DFT results

4H-SiC (space group P63mc), Ru on Si's site, on the hexagonal site of Si, net spin 1 μB at charge +1 and 0 μB at charge 0; HISS; configuration-coordinate difference ΔQ between the q = +1 and q = 0 equilibrium geometries: 0.52 amu^½ Å; maximum atomic displacement between charge states +1 and 0: 0.04 Å
diamond cubic Si (space group Fd3̄m, no. 227), Cᵢ, spin state with total moment 0 μB for defect charge 0 and 1 μB for defect charge -1; DD-r²SCAN; configuration-coordinate difference ΔQ between the q = 0 and q = -1 equilibrium geometries: 1.67 amu^½ Å; maximum atomic displacement between charge states 0 and -1: 0.29 Å
alpha-GaN, Feᵢ, spin state with total moment 5 μB for defect charge +3 and 4 μB for defect charge +2; HISS; configuration-coordinate difference ΔQ between the q = +3 and q = +2 equilibrium geometries: 1.36 amu^½ Å; maximum atomic displacement between charge states +3 and +2: 0.09 Å
β-Si₃N₄, Mg_{Si}–Hᵢ center, spin state with total moment 1 μB for defect charge 0 and 0 μB for defect charge -1, metastable form of the defect at charge -1; r2SCAN meta-GGA; configuration-coordinate difference ΔQ between the q = 0 and q = -1 equilibrium geometries: 0.89 amu^½ Å; maximum atomic displacement between charge states 0 and -1: 0.09 Å